Crystal & System & Functional & Remark & Result \\
\hline
Si(001)-(2×1), otherwise clean, 1 subsurface Ga atom under the site & reaction H* + H* → H2(g) (recombinative desorption) at the two atoms of one dimer (Si-H and Si-H), surface supercell of 2.36 nm² & rev-vdW-DF2//r2SCAN+rVV10 & not checked against measurements & reaction energy with products at infinite separation 1.78 eV; pre-desorption reaction energy (to adsorbed products) 1.71 eV; energy required to desorb the gaseous product 0.07 eV \\
the reaction HI* + O* → OH* + I* on Si-terminated PtSi(011) (axes b < a < c) & - & rev-vdW-DF2 & not checked against measurements; the surface itself rearranges & energy change of the surface reaction, each species adsorbed on its own -2.38 eV \\
Cu(111) (clean surface) & reaction [C5H7O2]* + HfI4 → I* + [C5H7O2]HfI3* at a full inhibitor layer of acetylacetone (enol) (bound by Hacac → C5H7O2* + ½ H2; 2.7 per nm²), supercell area of 1.48 nm² & r2SCAN+rVV10 & not checked against measurements; a product has no bond to the surface, and might desorb & adsorbed-product state energy with respect to the isolated reactants -3.00 eV \\
elementary step COH* + * → OH* + C* on W(110) & - & r2SCAN+rVV10//rev-vdW-DF2 & not checked against measurements & energy change of the surface reaction, each species adsorbed on its own -1.48 eV \\
the reaction SiCl3N(CH3)2* → SiCl2N(CH3)2* + Cl* on Si-terminated NiSi2(111) & - & r2SCAN+rVV10//rev-vdW-DF2 & not checked against measurements & energy change of the surface reaction, each species adsorbed on its own -0.94 eV \\
the reaction SiFI2* → SiI2* + F* on Si-terminated Mo3Si(110) & - & r2SCAN+rVV10//rev-vdW-DF2 & not checked against measurements & energy change of the surface reaction, each species adsorbed on its own 0.53 eV \\
Ru(0001) (clean surface) & reaction AlMe2(OiPr) → AlMe(OiPr)* + Me* (AlMe2(OiPr) = isopropoxodimethylaluminium) at a full inhibitor layer of butanethiol (bound by BuSH → C4H9S* + ½ H2; 5.7 per nm²), supercell area of 1.57 nm² & rev-vdW-DF2//r2SCAN+rVV10 & not checked against measurements; the inhibitors move aside, over an unknown barrier & adsorbed-product state energy with respect to the isolated reactants 1.72 eV \\
a-SiO₂ surface, OH coverage 4.1 nm⁻² & reaction O-H* + O-MoCl4* → (O)2MoCl3* + HCl (later ligand exchange; following O-H* + MoCl5 → O-MoCl4* + HCl; the grafted Mo is bonded to one O and one OH of the surface), surface supercell of 1.45 nm² & rev-vdW-DF2//r2SCAN+rVV10 & not checked against measurements; one patch of a glass that a learned potential made & reaction energy with products at infinite separation 0.89 eV; pre-desorption reaction energy (to adsorbed products) 0.52 eV; energy required to desorb the gaseous product 0.37 eV \\